Calculated properties

| formula | case | method | remark | result |
|---|---|---|---|---|
| step in which adsorbed NH2 and adsorbed O react to give adsorbed NH and adsorbed OH on Mo(110) | - | RPBE//rev-vdW-DF2 | not checked against measurements | energy change of the surface reaction, each species adsorbed on its own 0.29 eV |
| ring-opening step cyclo[C(CH3)(NCH3)N(CH3)Si]* -> SiC(CH3)(NCH3)2* on the Ir(111) surface | - | r2SCAN+rVV10//rev-vdW-DF2 | not checked against measurements | energy change of the surface reaction, each species adsorbed on its own 2.44 eV |
| amorphous HfO2 with 6.7 OH/nm² | reaction O-H* + Ru(EtCp)2 → O-Ru(EtCp)* + EtCpH (Ru(EtCp)2 = bis(ethylcyclopentadienyl)ruthenium) at a full inhibitor layer of ethanol (bound by EtOH + OH* → C2H5O* + H2O; 5.9 per nm²), less one molecule per cell,, 1.19 nm² cell | optB88-vdW//r2SCAN+rVV10 | not checked against measurements; one patch of a glass that a learned potential made | reaction energy to the adsorbed products, relative to the separated reactants 1.34 eV; overall reaction energy, separated reactants to separated products 2.27 eV |
| the reaction TiH(NH2)F* → Ti(NH2)F* + H* on N/Ti-terminated TiN(100) | - | RPBE//rev-vdW-DF2 | this method puts whole depositions too far uphill | energy change of the surface reaction, each species adsorbed on its own 0.78 eV |
| reaction Ru(CH2CHCHCH2)(PhEt)* → Ru(cyclo[C(CHCH3)CHCHCHCHCH])(CH2CHCHCH2)* + H* on Ru(0001) | PhEt: ethylbenzene | r2SCAN+rVV10//rev-vdW-DF2 | this method puts whole depositions too far uphill | energy change of the surface reaction, each species adsorbed on its own -1.41 eV |
| reaction W(N(CH3)2)* + H* → W* + HN(CH3)2* on W(110) | - | r2SCAN+rVV10//rev-vdW-DF2 | this method puts whole depositions too far uphill | energy change of the surface reaction, each species adsorbed on its own 0.69 eV |
| amorphous SiO2 slab bearing 4.1 surface Si-CH3 groups per nm² | reaction BuSH → SBu* + H* (by S-H scission, opening one of the surface's Si-O bonds; BuSH = butanethiol), 1.45 nm² cell | optB88-vdW//r2SCAN+rVV10 | not checked against measurements; may include the release of crowding strain; one patch of a glass that a learned potential made; the slab may have a lower form | reaction energy to the adsorbed products, relative to the separated reactants -0.27 eV |